OsRu3GeSi3 (021) surface (P2_1, No. 4) by r2SCAN (remark: may be polar) -> surface energy per unit area 2.2 J/m²
SnSrTe2 (010) surface (Pmn2_1, No. 31) by r2SCAN -> surface energy per unit area 0.2 J/m²
Pd2TiSc (111) surface (Fm-3m, No. 225) by r2SCAN (remark: perhaps lowered by a distortion) -> surface energy per unit area 1.5 J/m²
Ga4PtRbGe2 (001) surface (P4/mmm, No. 123) by r2SCAN+rVV10 -> surface energy per unit area 0.5 J/m²
Al3ZnZr12 (110) surface (Im-3m, No. 229) by r2SCAN -> surface energy per unit area 1.9 J/m²
AlCo2Ta2Sb (100) surface (I-42d, No. 122), without spin polarization by r2SCAN+rVV10 -> surface energy per unit area 2.9 J/m²
ReW3Zr2 (112) surface (Pmma, No. 51) by r2SCAN -> surface energy per unit area 3.2 J/m²
FeGe16Si6O44(PO4) (P1), (01-1) surface by r2SCAN (remark: may be polar) -> surface energy per unit area 1.3 J/m²
In2AgZr5 (321) surface (I4/mcm, No. 140) by r2SCAN -> surface energy per unit area 1.6 J/m²
Lu2P3N7 (211) surface (P-42_1m, No. 113) by r2SCAN (remark: may be polar) -> surface energy per unit area 2.1 J/m²
Ga2BeSe4 (101) surface (I-4, No. 82) by r2SCAN+rVV10 (remark: may be polar) -> surface energy per unit area 0.6 J/m²
MgCaPCl (20-21) surface (P6_3mc, No. 186) by r2SCAN (remark: may be polar) -> surface energy per unit area 0.7 J/m²
InZnHgLiSe2S2 (021) surface (P1, No. 1) by r2SCAN+rVV10 -> surface energy per unit area 0.5 J/m²
TcTiSb (311) surface (F-43m, No. 216) by r2SCAN -> surface energy per unit area 0.6 J/m²
SnCoMn2Ti4 (0001) surface (R-3m, No. 166) by r2SCAN -> surface energy per unit area 1.7 J/m²
Al2Ca3Te2O12 (101) surface (I4_1/acd, No. 142) by r2SCAN (remark: may be polar) -> surface energy per unit area 1.4 J/m²
Ag3Ge5As4P2 (I-42m), (110) surface by r2SCAN -> surface energy per unit area 0.9 J/m²
BiCuS (P1), (001) surface by r2SCAN -> surface energy per unit area 0.3 J/m²
AlB2-type TaB2 (11-22) surface by r2SCAN -> surface energy per unit area 1.7 J/m²
RhPO4 (201) surface (Pnma, No. 62) by r2SCAN -> surface energy per unit area 1.4 J/m²
LiV2Mo2O8(AsO4) (P21/c), (101) surface by r2SCAN+rVV10 -> surface energy per unit area 0.6 J/m²
TlPd5Y (010) surface (Cmmm, No. 65) by r2SCAN -> surface energy per unit area 0.6 J/m²
CrCa2O4 (001) surface (Pbam, No. 55) by r2SCAN -> surface energy per unit area 0.7 J/m²
NiAs-type MgSe (10-10) surface by r2SCAN -> surface energy per unit area 0.7 J/m²